crystal, space group, system, functional, result
ScTaB₄ (scandium tantalum boride), Pmmm, "neutral H interstitial (Hᵢ), 24-atom supercell", SCAN, D(E) averaged from about 0.4 eV below to about 0.4 eV above E_F 0.134 states/eV per atom
Hf2CN, C2/m, -, GGA-PBEsol, D(E) averaged from about 0.4 eV below to about 0.4 eV above E_F 0.313 states/eV per atom
quaternary Heusler MnCoNiSn, -, "neutral antisite Sn on the Co sublattice (Sn_{Co}), 32-atom supercell", LDA, D(E) averaged from about 0.4 eV below to about 0.4 eV above E_F 0.802 states/eV per atom; near-E_F spin polarization -30.62 %; cell spin magnetic moment 34.89 Bohr magnetons; largest local spin magnetic moment μ_spin 3.253 Bohr magnetons
TiMo intermetallic, Pm-3m, -, LAK, D(E) averaged from about 0.4 eV below to about 0.4 eV above E_F 1.426 states/eV per atom
Hf₈N₅ (hafnium nitride), P-4m2, -, AM05, D(E) averaged from about 0.4 eV below to about 0.4 eV above E_F 0.450 states/eV per atom
LiNiAl₂ intermetallic, Fm-3m, -, WC, D(E) averaged from about 0.4 eV below to about 0.4 eV above E_F 0.247 states/eV per atom
ZrReSi (zirconium rhenium silicide), P31m, "neutral H interstitial (Hᵢ), 27-atom supercell", LDA, D(E) averaged from about 0.4 eV below to about 0.4 eV above E_F 0.204 states/eV per atom
AgAl intermetallic, P3m1, -, revTPSS, D(E) averaged from about 0.4 eV below to about 0.4 eV above E_F 0.327 states/eV per atom
delta-NbNi₃, -, "Ta at the Nb position (Ta_{Nb}), substituted fraction x = 1/8", GGA-PBEsol, D(E) averaged from about 0.4 eV below to about 0.4 eV above E_F 0.654 states/eV per atom
TiMoNi₄ intermetallic, F-43m, "neutral antisite Mo on the Ti sublattice (Mo_{Ti}), 24-atom supercell", SCAN, D(E) averaged from about 0.4 eV below to about 0.4 eV above E_F 1.015 states/eV per atom; near-E_F spin polarization 5.96 %; cell spin magnetic moment 8.684 Bohr magnetons; largest local spin magnetic moment μ_spin 0.744 Bohr magnetons
WGeSi, Fmm2, "neutral Ge-on-Si antisite (next to 3 Ge, 2 Si and 5 W), 27-atom cell", AM05, D(E) averaged from about 0.4 eV below to about 0.4 eV above E_F 0.210 states/eV per atom
VW2N3, Amm2, -, vdW-DF-cx, D(E) averaged from about 0.4 eV below to about 0.4 eV above E_F 0.489 states/eV per atom